Computed values

According to r2SCAN+rVV10, orthorhombic In₅P₃S₃ (Pmm2) has an atomic volume of 26.2 Å3/atom. At the DFT (r2SCAN) level, a (101) slab of orthorhombic BaRu₂Ge₂ (Fddd) shows a work function φ of 3.74 eV. According to DFT (r2SCAN), tetragonal CuIn₂PS₂ (I-4m2) has an aa component of the lattice thermal conductivity tensor at 300 K (BTE with r2SCAN force constants) of 8.73 W/(m·K), a phonon thermal conductivity along b at 300 K from r²SCAN Boltzmann transport calculations of 8.73 W/(m·K), a c-axis lattice thermal conductivity at 300 K from the Boltzmann transport equation with r2SCAN of 6.51 W/(m·K), a Λ at κ_cum/κL = 0.5 (r2SCAN phonon BTE, 300 K) of 168.4 nm, a κL (avg., isotopically pure, 300 K, r2SCAN-BTE) of 8.01 W/(m·K) and a proportion of heat-carrying phonon scattering due to four-phonon interactions in an r2SCAN BTE calculation at 300 K of 20.1 %. At the hybrid DFT (HSE06) level, tetragonal MgP₂ (I4₁22) shows a computed smallest direct gap of 1.98 eV. According to hybrid DFT (HSE06), orthorhombic Zn₂VN₃ (Cmc2₁) has a HSE06 conduction-band complexity factor of 1, a HSE06 conduction-band effective mass in the light-mass direction of 0.61 m₀, a me* (HSE06, heaviest direction) of 1.00 m₀, a smallest HSE06-calculated vertical energy difference between the electron band and the next band near the CB edge of 0.57 eV, an assured Fermi surface complexity factor for electrons from HSE06 of 1 and an assured DOS mass md* for electrons from HSE06 of 0.81 m₀. According to r2SCANh, of the electrons alone, at long wavelengths, garnet-type Ca₃In₂Si₃O₁₂ has an optical birefringence of 0.000 and an optical refractive index of 1.769. Experiment gives Ca3In2Si3O12 (Ia-3d) a refractive index of 1.775 (at 589 nm). At the DFT (r2SCAN) level, cubic HoIn₃ (Pm-3m) (remark: 4f moments left out) shows a net spin moment of 0.00 μB/atom. According to r2SCANh, orthorhombic AgHg₂BSe₄ (Pmn2₁) has a computed smallest direct gap of 0.97 eV, a computed band gap with SOC of 0.88 eV, a mass per unit volume of 7.25 g/cm3 and an energy relative to competing phases of 20 meV/atom.